DFT results

With ωB97M-V//ωB97X-D3(BJ), we obtain for gaseous TiMe4 (name: tetramethyltitanium) (remark: not checked against measurements) a VIE of 9.53 eV, an adiabatic ionisation potential (AIP) for forming the rearranged cation of 7.04 eV, a vertical electron affinity of 0.26 eV, an adiabatic electron affinity of 0.82 eV and an E(neutral) − E(anion) at the anion's equilibrium geometry of 1.19 eV.
Calculations on gaseous TaCl3I (name: trichloroiodotantalum) with ωB97M-V//ωB97X-D3(BJ) (remark: not checked against measurements) yield a VIE of 7.48 eV, an IP_ad of 7.15 eV and an adiabatic electron affinity of 2.14 eV.
Calculations on gaseous PO2Cl (name: chlorodioxophosphorus) with r²SCAN-D4//ωB97X-D3(BJ) (remark: not checked against measurements) yield a VIE of 11.87 eV, an IP_ad of 11.77 eV, a vertical electron affinity of 0.65 eV, an adiabatic electron affinity of 2.25 eV and an E(neutral) − E(anion) at the anion's equilibrium geometry of 3.44 eV.
With ωB97M-V//ωB97X-D3(BJ), we obtain for gaseous GeH3(OiPr) (name: isopropoxygermane) (remark: not checked against measurements) a VIE of 9.78 eV and an IP_ad of 9.20 eV.
With r²SCAN-D4//ωB97X-D3(BJ), we obtain for gaseous GaCl(OMe) (name: chloro(methoxo)gallium) (remark: not checked against measurements) a VIE of 8.82 eV, an IP_ad of 7.91 eV, a vertical electron affinity of 1.88 eV, an adiabatic electron affinity of 2.55 eV and an E(neutral) − E(anion) at the anion's equilibrium geometry of 3.13 eV.
With PBE0-D3(BJ)//ωB97X-D3(BJ), we obtain for gaseous AlMe2(NEtMe) (name: (ethylmethylamido)dimethylaluminium) a VIE of 7.90 eV.
Calculations on gaseous SeO2Cl2 (name: dichlorodioxoselenium) with B2GP-PLYP-D3(BJ)//ωB97X-D3(BJ) (remark: not checked against measurements) yield a VIE of 12.27 eV, an IP_ad of 11.57 eV, a vertical electron affinity of 1.99 eV and an E(neutral) − E(anion) at the anion's equilibrium geometry of 4.70 eV.
Calculations on gaseous SiH2(OEt)2 (name: diethoxysilane) with r²SCAN-D4//ωB97X-D3(BJ) (remark: not checked against measurements) yield a VIE of 9.63 eV and an IP_ad of 9.21 eV.
With ωB97M-V//ωB97X-D3(BJ), we obtain for gaseous MoOCl (name: chlorooxomolybdenum) (remark: not checked against measurements) a VIE of 8.44 eV, an IP_ad of 8.26 eV and a vertical electron affinity of 1.47 eV.
Calculations on gaseous AlOI (name: iodooxoaluminium) with r²SCAN-D4//ωB97X-D3(BJ) (remark: not checked against measurements) yield a VIE of 9.72 eV, an IP_ad of 9.51 eV, a vertical electron affinity of 1.04 eV, an adiabatic electron affinity of 1.94 eV and an E(neutral) − E(anion) at the anion's equilibrium geometry of 2.65 eV.
With ωB97M-V//ωB97X-D3(BJ), we obtain for gaseous SiH3(nBu) (name: butylsilane) (remark: not checked against measurements) a VIE of 10.50 eV and an IP_ad of 9.51 eV.
With CCSD(T)//ωB97X-D3(BJ), we obtain for gaseous InCl2(NMe2) (name: dichloro(dimethylamido)indium) (remark: not checked against measurements) a VIE of 8.63 eV, an IP_ad of 8.13 eV, a vertical electron affinity of 0.44 eV, an adiabatic electron affinity of 1.80 eV and an E(neutral) − E(anion) at the anion's equilibrium geometry of 2.60 eV.
With r²SCAN-D4//ωB97X-D3(BJ), we obtain for gaseous MgEt2 (name: diethylmagnesium) (remark: not checked against measurements) a VIE of 7.53 eV, an IP_ad of 7.13 eV, an adiabatic electron affinity of 0.30 eV and an E(neutral) − E(anion) at the anion's equilibrium geometry of 0.67 eV.
With CCSD(T)//ωB97X-D3(BJ), we obtain for gaseous Ni(PF3) (name: (trifluorophosphine)nickel) (remark: not checked against measurements; a large triples correction) a VIE of 8.19 eV and an IP_ad of 7.63 eV.
Calculations on gaseous AlF3(SMe2) (name: (dimethyl sulfide)trifluoroaluminium) with B2GP-PLYP-D3(BJ)//ωB97X-D3(BJ) (remark: not checked against measurements) yield a VIE of 11.08 eV, an adiabatic ionisation energy (cation relaxes to weakly associated fragments) of 9.52 eV, an AEA (anion consists of loosely bound fragments) of 0.90 eV and an anion vertical detachment energy (anion consists of loosely bound fragments) of 4.57 eV.
Calculations on gaseous YF2 (name: yttrium difluoride) with r²SCAN-D4//ωB97X-D3(BJ) (remark: not checked against measurements) yield a VIE of 6.52 eV, a vertical electron affinity of 0.96 eV, an adiabatic electron affinity of 0.98 eV and an E(neutral) − E(anion) at the anion's equilibrium geometry of 1.03 eV.
With ωB97M-V//ωB97X-D3(BJ), we obtain for gaseous GaH2(NH3) (name: amminedihydridogallium) (remark: not checked against measurements) a VIE of 6.55 eV, an IP_ad of 5.55 eV, an AEA (anion consists of loosely bound fragments) of 0.78 eV and an anion vertical detachment energy (anion consists of loosely bound fragments) of 1.78 eV.
With PBE0-D3(BJ)//ωB97X-D3(BJ), we obtain for gaseous In(NCO)3 (name: tris(isocyanato)indium) (remark: not checked against measurements) a VIE of 10.70 eV, an IP_ad of 10.39 eV, a vertical electron affinity of 1.08 eV, an adiabatic electron affinity of 2.79 eV and an E(neutral) − E(anion) at the anion's equilibrium geometry of 3.86 eV.
Calculations on gaseous ScH2 (name: scandium dihydride) with r²SCAN-D4//ωB97X-D3(BJ) (remark: not checked against measurements) yield a VIE of 6.85 eV, a vertical electron affinity of 0.77 eV, an adiabatic electron affinity of 0.83 eV and an E(neutral) − E(anion) at the anion's equilibrium geometry of 0.86 eV.
Calculations on gaseous AlMePh (name: methyl(phenyl)aluminium) with B2GP-PLYP-D3(BJ)//ωB97X-D3(BJ) (remark: not checked against measurements) yield a VIE of 6.91 eV, an IP_ad of 6.02 eV, a vertical electron affinity of 0.70 eV, an adiabatic electron affinity of 1.05 eV and an E(neutral) − E(anion) at the anion's equilibrium geometry of 1.34 eV.
Calculations on gaseous WCl5(OEt) (name: pentachloro(ethoxo)tungsten) with PBE0-D3(BJ)//ωB97X-D3(BJ) (remark: not checked against measurements) yield a VIE of 10.31 eV, a vertical electron affinity of 3.38 eV, an adiabatic electron affinity of 3.61 eV and an E(neutral) − E(anion) at the anion's equilibrium geometry of 3.77 eV.
With B2GP-PLYP-D3(BJ)//ωB97X-D3(BJ), we obtain for gaseous SnCl4(NCMe) (name: (acetonitrile)tetrachlorotin) (remark: not checked against measurements) a VIE of 10.95 eV, an IP_ad of 9.75 eV, a vertical electron affinity of 0.83 eV, an AEA (anion consists of loosely bound fragments) of 2.60 eV and an anion vertical detachment energy (anion consists of loosely bound fragments) of 4.12 eV.
With B2GP-PLYP-D3(BJ)//ωB97X-D3(BJ), we obtain for gaseous N2H (name: diazenyl radical) (remark: not checked against measurements; the neutral has a lower form) a VIE of 9.27 eV and an AEA (anion consists of loosely bound fragments) of 0.95 eV.
With PBE0-D3(BJ)//ωB97X-D3(BJ), we obtain for gaseous SiCl3(NEt2) (name: trichloro(diethylamino)silane) (remark: not checked against measurements) a VIE of 8.70 eV, an IP_ad of 8.20 eV, an adiabatic electron affinity of 0.29 eV and an E(neutral) − E(anion) at the anion's equilibrium geometry of 2.38 eV.